Computed values

With r2SCAN, we obtain for BaPdAl2O5 (space group C2221, orthorhombic) a net magnetization of 0.00 μ_B/atom.

Calculations on La3O4 (space group P-3m1, trigonal) with r2SCAN yield a net magnetization of 0.01 μ_B/atom.

Calculations on Pb2PoS (space group R-3m, rhombohedral) with r2SCAN+rVV10 yield a net magnetization of 0.00 μ_B/atom.

With r2SCAN+rVV10, we obtain for SiONH (space group P-62c, hexagonal) a net magnetization of 0.00 μ_B/atom.

Calculations on IrTe2 (space group P-3m1, trigonal) with r2SCAN+rVV10 yield a net magnetization of 0.00 μ_B/atom.

With r2SCAN, we obtain for ZrRh4In3 (space group I4/mmm) a net magnetization of 0.00 μ_B/atom.

With r2SCAN, we obtain for K3BaNb4O12 (space group Im-3m, cubic) a net magnetization of 0.00 μ_B/atom.

Calculations on LiBO2 (space group Pna21, orthorhombic) with PBE0 yield a net magnetization of 0.00 μ_B/atom.

Calculations on GaP3N6 (space group P-1, triclinic) with r2SCAN+rVV10 yield a net magnetization of 0.00 μ_B/atom.

Calculations on Mg2Sc2Te5 (space group P-1) with r2SCAN yield a net magnetization of 0.00 μ_B/atom.

With HSE06, we obtain for CrSe (space group I4/mmm, tetragonal) a net magnetization of 0.00 μ_B/atom.

Calculations on MoFeGe (space group F-43m) with r2SCAN+rVV10 yield a net magnetization of 0.00 μ_B/atom.